rev-vdW-DF2 predicts that the band of the torsion of OH bonded to Si (one mode per cell) at the reacting site after the step Hf-O-H* + TiCl4 → Hf-O-TiCl3* + HCl (earlier: HfCl4 binds at O-H and loses Cl as HCl, then H2O replaces the grafted group's Cl with OH, releasing HCl (three times)) on alpha-cristobalite SiO2 (101) surface carrying 4.9 × 10¹⁴ single silanols/cm² (1.6 nm² per periodic cell) (remark: not checked against measurements; the product may have lower forms; less sure, as it couples to atoms that were held) has an integrated IR absorption intensity per cell, polarised along the surface normal of 0.2 km/mol.

LAK on r2SCAN geometries predicts that a Zn atom (neighbours O at 2.01, 2.04, 2.05 and 2.13 Å; H at 1.76 Å; nearest metal Zn at 2.78 Å; 1.76 Å from the defect) at an O vacancy holding one H (charge +1; as H on metal; the missing O was bonded to 1 In and 3 Zn; nearest metals Zn at 1.8 Å, Zn at 2.0 Å, In at 2.4 Å, Zn at 2.5 Å and Zn at 3.0 Å) in In-Zn-O in the amorphous phase (In:Zn at. ratio 1:3) (remark: such values missed their lab check; a learned potential made the glass) has a ⁶⁷Zn quadrupole coupling constant (C_Q) of -18.0 MHz and an EFG tensor asymmetry of 0.13.

PBEsol ΔSCF on r2SCAN geometries predicts that the Zn_Ga–As_Ga pair in zincblende GaAs [F-43m] (charge -1, atom: As with 3 Ga at 2.42 to 2.43 Å and 1 Zn at 2.43 Å, 2.4 Å from the defect) (remark: such values missed their lab check; one k-point can split like atoms by about 0.3 eV) has an As 3d core-level shift relative to the perfect crystal of -0.43 eV.

PBEsol on r2SCAN geometries gives diffusion of interstitial silicon in trigonal niobium nitride (Nb2N) [P-31m] (remark: not checked against measurements) a ΔE (true interstitial − most stable form, on a host atom's site) of 0.60 eV.

r2SCAN+rVV10 gives wurtzite AlN doped with Si (6.25% of cation sites), charge-compensated by cation vacancies (2.08% of cation sites) ((0001) film with ε_xx = ε_yy = +2% in the film plane, one Al44Si3N48 SQS supercell, all dipoles reversed together via the layered hexagonal structure) a V/N_cation at the transition state of 18.57 Å^3, a c/a ratio in the transition-state geometry of 1.364 and a calculated VBM–CBM gap (at the transition state) of 3.86 eV.

DFT (r2SCAN) gives a vacant Si site near the boundary between Al2O3 and a Si(001) substrate (Al2O3/Si(001) interface 1 at the upper face of the Si, 8.6 Å deep in Si, site with Si coordination number 4) (remark: one site in one model; one charge is only metastable; the defect moves or rebonds away from this site; the same calculation in HSE06 missed its lab check) an E_t − E_v (-1/-2), Si of 0.83 eV.

r2SCAN-D4/SMD//B3LYP-D4 predicts that the wet-etch step in which aqueous H2F3⁻ breaks the Si-N bond of the SiCN cluster model Si(CH3)(NH2)2-NHSiH3 (explicit solvation by 3 further H2O, 1 mol dm⁻³ etchant, by an associative mechanism) (remark: this method missed its lab check; in ωB97M-V/SMD it lies below a neighboring minimum, so is no barrier from that side) has a free energy of the H-transfer transition state TS4 relative to the isolated reactants at 25 °C of -44.7 kJ/mol.

HSE06 (partly with r2SCAN force constants) + T-matrix and Boltzmann transport gives a Sn_Te center in cubic ZnTe (q = -2, no scattering by free electrons or holes) (remark: the same calculation in r2SCAN missed its lab check on dopants that give free carriers; the defect's scattering is probably a little low; the change in the bonds probably reaches beyond the atoms calculated) a defect concentration for a 10% reduction in lattice thermal conductivity at room temperature of 2.6e+19 cm⁻³ and a defect concentration for a 50% reduction in lattice thermal conductivity at room temperature of 3.7e+20 cm⁻³.

HSE06 on r2SCAN geometries gives a Ga atom (bonded to 4 O; 3.63 Å from the defect) at an O vacancy holding two H (charge 0; as two H on metals; the missing O was bonded to 1 Ga and 3 Zn; nearest metals Zn at 1.7 Å, Zn at 2.0 Å, Ga at 2.3 Å, Zn at 2.9 Å and Ga at 3.2 Å) in amorphous 1:3:2 indium-gallium-zinc oxide (remark: such values missed their lab check; a learned potential made the glass; the sign means little, as η is near 1) a ⁷¹Ga quadrupolar coupling constant C_Q of -21.3 MHz.

RPBE at r2SCAN's lattice predicts that the B_Mg–B_Mg pair in rocksalt MgO (charge +2, Ci symmetry, local vibrational mode: the 3rd highest of 8, shared by the defect's B and B) (remark: its lab check passed, but had no case like this) has a harmonic wavenumber ν̃ of 1095 1/cm.

r2SCAN ΔSCF on HSE06 geometries predicts that an added F atom (bonded to 1 Zr at 2.07 Å and 1 Hf at 2.17 Å with an angle of 123°; 0.7 Å into the orthorhombic Hf0.5Zr0.5O2 from the interface) at an O vacancy with added F (charge +1; 0.7 Å into the orthorhombic Hf0.5Zr0.5O2 from the interface) in a stack of orthorhombic Hf0.5Zr0.5O2(100) film on an amorphous SiO2 substrate (remark: atoms' shifts narrowly missed their lab check; one small model of the interface; the alloy is an ordered stand-in) has a core-level F 1s binding energy (from the valence band maximum of orthorhombic Hf0.5Zr0.5O2, calibrated to one measured line) of 683.49 eV.

DD-PBE0 on HSE06 geometries predicts that the V_Ga–S_N pair in hexagonal GaN (charge -1, spin 1/2, about C1 symmetry, nucleus: S with 3 Ga at 2.24 to 2.27 Å, part of the defect, 3.08 Å from the atom with the most spin) has a ³³S quadrupolar coupling constant C_Q of 6.28 MHz and a net unpaired spin inside the atomic Voronoi polyhedron of 0.025 electrons.